Computed values

Within HSE06 ΔSCF on r²SCAN geometries, an O atom (neighbours Ga at 1.86 Å (which has 3 O), Zn at 1.88 Å (4 O), In at 2.23 Å (6 O), Zn at 2.31 Å (5 O); 2.87 Å from the defect) at interstitial H (charge -1; as H on metal; nearest metals Ga at 1.6 Å, Zn at 2.4 Å, Ga at 3.3 Å, Zn at 3.4 Å and Zn at 3.5 Å) in amorphous InGaZnO4 of low density (4.75 g/cm³) (remark: not checked against measurements; a learned potential made the glass; usually not the lowest form at this charge; without the cell's charged background, about 0.2 eV higher per unit of positive charge) is found to have a ΔE$_B$(O 1s) with respect to the pristine-film O average of -0.13 eV.